- SrSi2-type barium disilicide, Pb<sub>Si</sub>, 1/32 substitution: MS-PBEl (remark: doubtful: it includes the strain energy of another functional's geometry) substitutional energy 0.44 eV